First-principles data

| Crystal | Space group | Case | Functional | Remark | Result |
|---|---|---|---|---|---|
| COOH* on the Ni-terminated δ-Ni₂Si(100) surface (axes b < a < c) | - | - | RPBE//rev-vdW-DF2 | the same calculation in rev-vdW-DF2 missed its lab check | formation energy (against H2O(g), CH4(g) and H2(g)) 1.98 eV |
| rutile germanium oxide | - | yttrium substitutional on germanium, q = -1, defect density 1×10²⁰ cm⁻³, without phonon-carrier scattering, orientational average | PBEsol (partly with r2SCAN force constants) + T-matrix and Boltzmann transport | the same calculation in r2SCAN missed its lab check on dopants that give free carriers; the defect's scattering is probably a little low; rough, as an atom is too loosely held to be harmonic | lattice thermal conductivity at 300 K (free paths limited by boundaries to 20 nm) 11.6 W/(m K); lattice thermal conductivity at 300 K (free paths limited by boundaries to 100 nm) 19.5 W/(m K); lattice thermal conductivity at 300 K (free paths limited by boundaries to 1000 nm) 28.6 W/(m K) |
| CHICO* + O* → CICO* + OH* on Ru(0001) | - | - | harmonic transition-state theory on rev-vdW-DF2 | this method missed its lab check on barriers; further bonds break past the saddle | log10 of the forward rate constant in s⁻¹ (200 °C, per site at unit coverages) -30.0; log10 of the forward rate constant in s⁻¹ (300 °C, per site at unit coverages) -22.0; log10 of the forward rate constant in s⁻¹ (400 °C, per site at unit coverages) -16.4 |
| wurtzite GaN alloyed with Mg and Si at 4.17% and 4.17% of the cation sites, respectively | - | stress-free, Ga₄₄Mg₂Si₂N₄₈ SQS supercell, one configuration | PBEsol | not checked against measurements | lattice constant a 3.178 Å; lattice constant c 5.177 Å |
| a-InGaZnO (In:Ga:Zn = 1:3:2) | - | In atom (neighbours O at 2.05, 2.06 and 2.21 Å; H at 1.73 Å; nearest metal Ga at 3.05 Å; 1.73 Å from the defect) at interstitial H (charge -1; as H on metal; nearest metals In at 1.7 Å, Zn at 1.9 Å, Ga at 2.3 Å, Ga at 2.9 Å and In at 3.3 Å) | LAK ΔSCF on r2SCAN geometries | not checked against measurements; a learned potential made the glass; usually not the lowest form at this charge; without the cell's charged background, about 0.2 eV higher per unit of positive charge | core-level In 3d binding-energy shift (relative to its element's mean in the defect-free film) 0.21 eV |
| Ge(111) with an overlayer of GeO₂ | - | model's only Ge atom bonded to three O and one H in the amorphous GeO2 in a stack | PBEsol on HSE06 geometries | atoms' shifts narrowly missed their lab check; one small model of the interface; includes this model's interface dipole | initial-state Ge 2p binding-energy shift (relative to the mean line inside the Ge) -0.09 eV |
| otherwise clean Si(001)-2×1 | - | reaction SiHCl2* → SiHCl* + Cl* (decomposition of an adsorbed fragment; the group's Cl moves to a surface Si atom that is three or more bonds from its site, and its Si atom bonds to a surface Si atom that is two bonds from its site) at the two atoms of one dimer (Si-SiHCl2 and Si-H), 2.36 nm² cell | rev-vdW-DF2//r2SCAN+rVV10 | not checked against measurements | reaction energy (to the product, at the best site found) -0.79 eV |
| Al adatom on Al-terminated D023 Al3Zr(112) | - | most stable bulk-truncated termination | r²SCAN | not checked against measurements; may include the magnetism of the slab's underside | Vineyard attempt frequency (across [-110]) 61 THz; magnitude of the saddle's imaginary frequency (across [-110]) 1.9 THz |
| diamond(111), with one H on each top C atom | - | reaction C-H* + HfCl4 → C-HfCl3* + HCl (ligand exchange on a hydrogen-ended surface), 0.88 nm² cell | r2SCAN+rVV10 | - | length of the new Hf-C bond in the product 2.31 Å |
| intact Hf–O bond near the amorphous HfO₂/amorphous InGa₃Zn₂O₈ interface | - | 3.0 Å into the amorphous HfO2 from interface 1, total charge 0, reaction: Hf-O + H2 → Hf-H + H-O | r²SCAN | one path at one site in one model; the products have a lower arrangement; not checked against measurements | energy of the final state relative to the neutral site alone and H2 in the gas 1.41 eV |
| clean α-Al₂O₃(0001) surface | - | surface Al atom (bonded to 3 O, and to O of the adsorbate; 0.5 Å above the adsorbate-free surface's top heavy atom) beside reacted acetic acid (split into C2H3O2 (on Al) and H (on O)), at a coverage of 0.73/nm² | r2SCAN ΔSCF on r2SCAN+rVV10 geometries | its calibration, in a metal, may not carry over; other products may be lower | core-level Al 2p3/2 binding energy (from the vacuum level of the adsorbate-free surface, calibrated to one measured line) 78.79 eV |
| the reaction Nb(CH3O)5(g) + 2 SiCl4(g) → NbSi2(s) + 5 CO(g) + 7/2 H2(g) + 8 HCl(g) | - | - | optB88-vdW//rev-vdW-DF2 | this method missed its lab check, putting depositions too far uphill | electronic reaction energy 16.03 eV; reaction free energy with each gas at 1 bar (200 °C) 5.44 eV; reaction free energy with each gas at 1 bar (300 °C) 3.62 eV; reaction free energy with each gas at 1 bar (400 °C) 1.79 eV |
| single Ru adatom on Mo(110) with Cr in a quarter of its top layer | - | - | PBEsol | the added element's arrangement is assumed | energy change on exchange with a surface atom 0.619 eV |
| α-cristobalite SiO2(101) with 4.9 single silanols per nm² | - | reaction O-H* + SiMe3(NHSiMe3) → O-SiMe3* + SiMe3(NH2) (first ligand exchange), 1.63 nm² cell | HSE06-D3(BJ)//r2SCAN+rVV10 | r2SCAN+rVV10 missed its lab check on barriers | activation barrier (from the adsorbed state) 0.87 eV; transition-state energy (relative to the separated reactants) -0.14 eV; reverse barrier (from the adsorbed products) 1.25 eV; overall barrier (largest rise from any state to a later one, desorption included) 0.87 eV |
| In3AlAs4 | P-43m | Sn on As's site, an ordered alloy, in the growth that favours it most, with chemical potentials relative to the elements of 0 eV for Sn and -0.72 eV for As | r2SCAN+rVV10 with HSE06 band edges | the defect may not keep this charge in a larger cell; not checked against measurements | formation energy with Fermi level at valence band top (charge +3) 2.05 eV; formation energy with Fermi level at valence band top (charge +2) 1.55 eV |
| La(Hf) substitutional point defect at the 180° domain wall with (010) wall plane in FE orthorhombic Pca2_1 HfO₂ | - | DW type: tetragonal pattern conserved with no polar-layer offset, charge: -1, defect position in nonpolar parent cell: (0, 0, 0), DW area per defect: 106 Å² | PBEsol on r2SCAN+rVV10 geometries | not checked against measurements; uncorrected for its images' field, which can attract the wall | binding energy to the wall (positive if they attract) 0.225 eV; size of its energy difference between the two domains 0.001 eV |
| Mo(110)/m-HfO₂(010)/Mo(110) MIM structure with 5.6 added oxygen atoms per nm² | - | O vacancy (1.9 Å into the monoclinic HfO2(010) from the electrode's outer plane; nearest its centre are Mo at 2.0 Å, Hf at 2.0 Å and Hf at 2.1 Å) in a stack | PBEsol on r2SCAN geometries | atoms' shifts narrowly missed their lab check; one small model of the interface | initial-state Mo 3d binding-energy shift caused by the defect (one atom 3.5 Å from the defect's centre, the lower in value of 2 sorts there) -0.05 eV; initial-state Mo 3d binding-energy shift caused by the defect (one atom 3.5 Å from the defect's centre, the higher in value of 2 sorts there) 0.01 eV; initial-state O 1s binding-energy shift caused by the defect (mean over 2 atoms 3.6 Å from the defect's centre) 0.00 eV; initial-state Mo 3d binding-energy shift caused by the defect (one atom 3.6 Å from the defect's centre) 0.03 eV |
| AlN(0001) with 75% of the surface Al atoms terminated by NH₂ and 25% by NH₃, after replacement of 3.0 NH₂/nm² with Cl | - | periodic surface cell, 1.00 nm² in area | r2SCAN+rVV10 | the polar slab has an unscreened field | shift of the vacuum level from the unmodified surface (against the potential deep in the slab) 0.97 eV |
| O interstitial in amorphous In₂O₃ | - | at a site where it rests at charge 0 as a peroxide ion, with O bonded to In at 2.13 Å, and O bonded to In at 2.11 Å, In at 2.17 Å, Fermi level at the conduction band minimum, against ½O2 | HISS | a learned potential made the glass; not checked against measurements, and a related check on crystals missed; one site in one model; includes a lasting rearrangement of the glass | formation energy (charge -2) -0.76 eV |
| reaction MoO2Cl2* + SiCl3* → MoO2Cl* + SiCl4* on Si-terminated hexagonal MoSi2(10-11) | - | - | harmonic transition-state theory on rev-vdW-DF2 | this method missed its lab check on barriers; the surface itself rearranges; close to its periodic image, so may depend on the cell's size; only an estimate, as no saddle converged; further bonds break past the saddle | log10 of the forward rate constant in s⁻¹ (200 °C, per site at unit coverages) 3.9; log10 of the forward rate constant in s⁻¹ (300 °C, per site at unit coverages) 5.5; log10 of the forward rate constant in s⁻¹ (400 °C, per site at unit coverages) 6.5; log10 of the backward rate constant in s⁻¹ (300 °C, per site at unit coverages) 7.7 |
| amorphous Ga-Zn oxide (Ga:Zn = 1:2) | - | O atom (bonded to 2 Ga and 1 Zn; 3.27 Å from the defect) at an O vacancy (charge 0; the missing O was bonded to 1 Ga and 2 Zn; nearest metals Zn at 1.4 Å, Ga at 1.5 Å, Zn at 2.2 Å, Ga at 3.2 Å and Ga at 3.5 Å) | r²SCAN | not checked against measurements; a learned potential made the glass; with the core hole its sign may differ | initial-state O 1s binding-energy shift (relative to its element's mean in the defect-free film) -0.23 eV; initial-state O 1s binding-energy shift (relative to the same atom without the defect) -0.02 eV |
| an adlayer of (CH3)3CN on Si-terminated Mo3Si(110) | - | 2.03 nm² cell | optB88-vdW//rev-vdW-DF2 | not checked against measurements | mean formation energy per adsorbate (3.4 per nm², against CH4(g), NH3(g) and H2(g)) 2.02 eV; mean formation energy per adsorbate (3.9 per nm², against CH4(g), NH3(g) and H2(g)) 2.28 eV |
| the Σ7 (321)[-111] symmetric tilt grain boundary in CsCl-type RhAl | - | - | PBEsol | not checked against measurements | grain boundary energy 1.293 J/m² |
| InGaZnO₄ (IGZO) | No. 10 | defect pair of the fluorine interstitial and the hydrogen interstitial, ordered cation arrangement, net magnetization 2 μB (q = +2), 1 μB (q = +1) | HSE06 | the same atoms are lower as another defect | transition level above valence band (+2/+1) 0.05 eV; transition level below conduction band (+2/+1) 2.97 eV |